First-principles data

An O atom (bonded to 1 Ga and 2 Zn; 3.71 Å from the defect) at an O vacancy holding one H (charge -1; as H on metal; the missing O was bonded to 2 Ga and 1 Zn; nearest metals Ga at 1.6 Å, Zn at 1.6 Å, Ga at 1.9 Å, Zn at 3.6 Å and Ga at 3.8 Å) in amorphous InGaZnO4 was studied in HSE06 on r2SCAN geometries (remark: such values missed their lab check; a learned potential made the glass; metals trap two of the electrons, and in HSE06 such forms are almost never as stable as charge +1; includes a lasting rearrangement of the glass), where its quadrupole coupling C_Q of ¹⁷O equals 6.36 MHz.